Calculated properties

Within DFT (r2SCAN), MoO3 (space group No. 26) is found to have an E_f of -2.06 eV per atom. As measured, MoO3 (Pnma) has a formation enthalpy of -1.9624 eV/atom.

Within DFT (r2SCAN), Sc4ON3 (space group No. 221) is found to have a cell volume per atom of 11.2 Å³ per atom.

Ba4Fe4(PO4)(SO4)7 (space group No. 1) was studied in r2SCAN+U (remark: the magnetic order is undecided), where its net magnetization equals 0.02 μ_B/atom.

Within DFT (r2SCAN), LiNbN2 (space group Pnma) is found to have an E_f of -1.15 eV per atom.

Within the study of adsorption in HSE06+D4 (starting from r2SCAN+rVV10's structures), the (100) surface of TaVO5 (space group Pnma) (slab: large) is found to have an adsorption energy E_ads of CO calculated using HSE06 with the D4 dispersion correction of -0.56 eV.

Within DFT (r2SCAN), Cu3AlTe3 (space group No. 62) is found to have a net magnetization of 0.00 μ_B/atom.

HgZrO3 (space group No. 62) was studied in DFT (r2SCAN), where its r2SCAN high-frequency relative permittivity equals 5.92.

Within DFT (r2SCAN), BeSiAs2 (space group No. 33) is found to have a density of 4.09 g/cm³, an E_compound − E_competing phases of 13 meV atom⁻¹ and an E_coh of 3.83 eV per atom.

Within DFT (r2SCAN), ordered Hg0.5Cd0.25Zn0.25S (space group No. 121) is found to have an E_f of -0.54 eV per atom.

Within DFT (r2SCAN), BeGa2SiN4 (space group Pc) is found to have an E_f of -1.00 eV per atom.

Within hybrid DFT (HSE06), Sr2AlSbO6 (space group Fm-3m) is found to have a calculated smallest direct band-gap energy Eg,dir of 4.13 eV and a calculated SOC-corrected band gap of 4.13 eV.

LaTaO4 (space group No. 33) was studied in DFT (r2SCAN), where its E_f equals -3.52 eV per atom.

Within r2SCAN+rVV10, KGaTe2 (space group I4/mcm) is found to have an E_f of -0.84 eV per atom.

Within G0W0 with spin-orbit coupling, orpiment (As2S3) is found to have a calculated energy band gap of 2.99 eV. When it is measured, the band gap is 2.5 eV (monoclinic).

Within DFT (r2SCAN), the (010) surface of BeS (space group Cc) is found to have a valence band maximum below the vacuum level of 5.32 eV.

Ni2ZrSb (space group No. 194) was studied in DFT (r2SCAN), where its calculated energy band gap equals 0.00 eV.